Computed values

ordered Hf0.75Zr0.25C (P4/mmm), substitutional Sc impurity at the Hf site (site 1 of 2), substitution level 1/12 | r2SCAN meta-GGA | lattice constant a: 3.295 angstrom | c: 9.320 angstrom | avg. dopant–NN distance (6 neighbors): 2.345 angstrom | change in cell volume per atom: 0.050 %
UFe2B6 (Immm), substitutional Se impurity at the B site (3-fold site), substitution level 1/18 | GGA-PBEsol | lattice constant a: 3.130 angstrom | lattice parameter b: 6.152 angstrom | c: 8.329 angstrom | avg. dopant–NN distance (3 neighbors): 2.055 angstrom | change in cell volume per atom: 5.406 %
In4BiTe3 (I4/mmm), substitutional P impurity at the Te site (site 1 of 2), substitution level 1/12 | r2SCAN meta-GGA | lattice constant a: 6.213 angstrom | c: 12.29 angstrom | avg. dopant–NN distance (6 neighbors): 2.850 angstrom | change in cell volume per atom: -2.167 %
Ga4NAs3 (Pm), substitutional P impurity at the N site, substitution level 1/4 | r2SCAN meta-GGA | lattice constant a: 6.302 angstrom | lattice parameter b: 3.834 angstrom | c: 6.649 angstrom | avg. dopant–NN distance (4 neighbors): 2.410 angstrom | change in cell volume per atom: 3.041 %
NiAg11Sn4 (Pmm2) | r2SCAN meta-GGA | lattice constant a: 4.752 angstrom | lattice parameter b: 5.885 angstrom | c: 10.46 angstrom
KH2CoPO5 (Pmn21), substitutional As impurity at the P site, substitution level 1/4 | r2SCAN meta-GGA | lattice constant a: 5.608 angstrom | lattice parameter b: 8.288 angstrom | c: 4.790 angstrom | avg. dopant–NN distance (4 neighbors): 1.698 angstrom | change in cell volume per atom: 1.678 %
Ag2InGaSe2Te2 (C2), substitutional Sb impurity at the Se site, substitution level 1/8 | r2SCAN meta-GGA | lattice constant a: 8.896 angstrom | lattice parameter b: 11.97 angstrom | c: 6.215 angstrom | avg. dopant–NN distance (4 neighbors): 2.723 angstrom | change in cell volume per atom: 1.065 %
GST-124 (R3m), substitutional Hf impurity at the Sb site (site 2 of 2), substitution level 1/8 | r2SCAN+rVV10 | lattice constant a: 4.222 angstrom | c: 42.79 angstrom | avg. dopant–NN distance (6 neighbors): 2.905 angstrom | change in cell volume per atom: -0.221 %
CuAu-ordered copper indium disulfide, substitutional Ag impurity at the In site, substitution level 1/8 | r2SCAN meta-GGA | lattice constant a: 3.922 angstrom | c: 5.491 angstrom | avg. dopant–NN distance (4 neighbors): 2.498 angstrom | change in cell volume per atom: -0.503 %
La5Ru2Au (Fmmm), substitutional Co impurity at the Ru site, substitution level 1/8 | r2SCAN meta-GGA | lattice constant a: 11.10 angstrom | lattice parameter b: 11.16 angstrom | c: 14.14 angstrom | avg. dopant–NN distance (9 neighbors): 2.992 angstrom | change in cell volume per atom: -0.516 %
Ba2ScZrO6 (Fm-3m) | r2SCAN meta-GGA | lattice constant a: 8.390 angstrom
LiCdInTe3 (P1) | HSE06 hybrid DFT | lattice constant a: 15.17 angstrom | lattice parameter b: 4.558 angstrom | c: 6.492 angstrom | density: 5.047 g/cm3 | average nearest-neighbor distance: 2.762 angstrom | mean nearest-neighbour (NN) distance of tellurium for a coordination number of 4: 2.803 angstrom
barium orthovanadate (R-3m), substitutional Ca impurity at the Ba site (6-fold site), 16.7% Ca doping | HSE06 hybrid DFT | lattice constant a: 5.754 angstrom | c: 20.98 angstrom | avg. dopant–NN distance (6 neighbors): 2.558 angstrom | change in cell volume per atom: -2.676 %
Sr2Ir4InSb3 (C222), Ge substituting for Sb (4-fold site), 1 in 9 | r2SCAN meta-GGA | lattice constant a: 6.269 angstrom | lattice parameter b: 6.269 angstrom | c: 11.02 angstrom | avg. dopant–NN distance (4 neighbors): 2.565 angstrom | change in cell volume per atom: -1.121 %
Ba2Au4AgGa3 (P-4m2), Ge substituting for Ga (4-fold site), 1 in 12 | r2SCAN meta-GGA | lattice constant a: 4.748 angstrom | c: 10.33 angstrom | avg. dopant–NN distance (4 neighbors): 2.739 angstrom | change in cell volume per atom: -0.137 %
Mg2Ir2Ga (P4/mbm) | r2SCAN meta-GGA | lattice constant a: 6.329 angstrom | c: 4.179 angstrom
K2TeBr4I2 (I4/m) | r2SCAN meta-GGA | lattice constant a: 7.627 angstrom | c: 11.55 angstrom
SrRh2B2 (Fddd), C substituting for B, 1 in 12 | r2SCAN meta-GGA | lattice constant a: 6.033 angstrom | lattice parameter b: 9.384 angstrom | c: 10.60 angstrom | avg. dopant–NN distance (4 neighbors): 2.063 angstrom | change in cell volume per atom: -0.558 %
CsBeF3 (P212121) | GGA-PBEsol | lattice constant a: 4.778 angstrom | lattice parameter b: 5.987 angstrom | c: 12.93 angstrom | density: 3.572 g/cm3 | average nearest-neighbor distance: 1.816 angstrom | shortest interatomic distance: 1.520 angstrom
InSb2O4Br (P4/mmm) | r2SCAN meta-GGA | lattice constant a: 3.736 angstrom | c: 9.077 angstrom
lutetium dititanate (C2/m) | r2SCAN meta-GGA | lattice constant a: 6.603 angstrom | lattice parameter b: 9.220 angstrom | c: 5.218 angstrom
MnFe2Pd2Ni7 (P-4m2), Au substituting for Pd, 1 in 8 | r2SCAN meta-GGA | lattice constant a: 3.620 angstrom | c: 10.86 angstrom | avg. dopant–NN distance (12 neighbors): 2.608 angstrom | change in cell volume per atom: 0.394 %
Mg2NiAg (Fm-3m), Cu substituting for Ag, 1 in 8 | r2SCAN meta-GGA | lattice constant a: 6.308 angstrom | avg. dopant–NN distance (8 neighbors): 2.675 angstrom | change in cell volume per atom: -1.126 %
SrLaZn2Si2, film with its surfaces parallel to the (11-20) planes, slab thickness of about 8 Å, surface indexed in the ordered cell | GGA-PBEsol | lattice constant a: 7.292 angstrom | lattice parameter b: 8.761 angstrom | average nearest-neighbor distance: 2.622 angstrom | vertical distance between the top and bottom atoms: 6.436 angstrom
NbPd5Ag2 (I4/mmm) | r2SCAN meta-GGA | lattice constant a: 4.000 angstrom | c: 15.68 angstrom
bcc gold, Co at a substitutional site, 1.85% Co doping | r2SCAN meta-GGA | lattice constant a: 3.272 angstrom | avg. dopant–NN distance (8 neighbors): 2.738 angstrom | change in cell volume per atom: -0.641 %
YNi3Zn2 (Cmmm), substitutional Hf impurity at the Y site, substitution level 1/6 | r2SCAN meta-GGA | lattice constant a: 4.999 angstrom | lattice parameter b: 8.441 angstrom | c: 4.025 angstrom | avg. dopant–NN distance (18 neighbors): 3.031 angstrom | change in cell volume per atom: -1.248 %
Ca2Zn3Al (P63/mmc) | r2SCAN meta-GGA | lattice constant a: 5.617 angstrom | c: 8.724 angstrom | density: 4.226 g/cm3 | average nearest-neighbor distance: 2.860 angstrom | shortest interatomic distance: 2.729 angstrom
Sn4Ge4SSe7 (Pm), substitutional Br impurity at the Se site (site 5 of 5), substitution level 1/14 | r2SCAN+rVV10 | lattice constant a: 4.527 angstrom | lattice parameter b: 7.843 angstrom | c: 11.22 angstrom | avg. dopant–NN distance (3 neighbors): 2.959 angstrom | change in cell volume per atom: -0.479 %
WRu12 (Im-3), Mn substituting for Ru, 1 in 24 | r2SCAN meta-GGA | lattice constant a: 7.173 angstrom | avg. dopant–NN distance (11 neighbors): 2.688 angstrom | change in cell volume per atom: -0.041 %
CoPdNi2Te6 (R3), Mn substituting for Ni (next to 1 Pd and 6 Te), 1 in 6 | GGA-PBEsol | lattice constant a: 6.779 angstrom | c: 15.95 angstrom | avg. dopant–NN distance (7 neighbors): 2.651 angstrom | change in cell volume per atom: 0.704 %
ordered HfS1.2Te0.8 (P3m1), substitutional Se impurity at the S site (site 2 of 6), substitution level 1/18 | r2SCAN+D3(BJ) | lattice constant a: 3.754 angstrom | c: 31.43 angstrom | avg. dopant–NN distance (3 neighbors): 2.689 angstrom | change in cell volume per atom: 0.467 %